Calculated properties

With transition-state theory on ωB97M-V//r2SCAN+rVV10 with a CCSD(T) cluster correction, we obtain for the reaction N-H* + Sb(NMe2)3 → N-Sb(NMe2)2* + HNMe2 (first ligand exchange) on β-Si$_{3}$N$_{4}$(0001) with 6.0 surface NH$_{2}$ and 6.0 surface NH species per square nanometre (1.50 nm² cell) (remark: r2SCAN+rVV10 missed its lab check on barriers) a log10 of the rate constant in s⁻¹ from the adsorbed state at 100 °C of -0.6, a log10 of the rate constant in s⁻¹ from the adsorbed state at 200 °C of 2.1, a log10 of the rate constant in s⁻¹ from the adsorbed state at 300 °C of 3.9 and a log10 of the rate constant in s⁻¹ from the adsorbed state at 400 °C of 5.1.
Calculations on the etch step (*O)SiCl3 + HCl(g) + H2O(g) → *OH + H2O(g) + SiCl4(g) (HCl breaking the last Si-O back bond, with H2O as the proton's relay; once the site has reacted with 2 HCl) on α-cristobalite SiO$_{2}$(101) with a surface chlorine density of 4.9 nm⁻² (1.63 nm² cell) with transition-state theory on r2SCAN+rVV10 (remark: this method missed its lab check on barriers) yield a log10 of the rate constant in s⁻¹ for reaction from the adsorbed state at 25 °C of -16.1, a log10 of the rate constant in s⁻¹ for reaction from the adsorbed state at 250 °C of -4.7 and a log10 of the rate constant in s⁻¹ for reaction from the adsorbed state at 600 °C of 1.3.
Calculations on the etch step (*Si)2(*SiF)SiF + HF(g) → (*Si)2SiF2 + *SiHF (HF breaking the Si-Si dimer bond) on dimer-reconstructed Si(100)-(2×1) surface with each dimer atom capped by one F (1.18 nm² cell) with transition-state theory on ωB97M-V//r2SCAN+rVV10 (remark: r2SCAN+rVV10 missed its lab check on barriers) yield a log10 of the rate constant (s⁻¹) from the adsorbed state at 25 °C of -14.6, a log10 of the rate constant (s⁻¹) from the adsorbed state at 250 °C of -3.0 and a log10 of the rate constant (s⁻¹) from the adsorbed state at 600 °C of 3.2.
With transition-state theory on ωB97M-V//r2SCAN+rVV10, we obtain for the reaction O-H* + InMe3 → O-InMe2* + CH4 (first ligand exchange) on Ge(100)-(2×1) with 0.5 ML OH and 0.5 ML H, one of each per dimer, every OH on the same side of the dimer row (1.28 nm² cell) (remark: r2SCAN+rVV10 missed its lab check on barriers) a log10 of the rate constant in s⁻¹ from the adsorbed state at 400 °C of 6.2.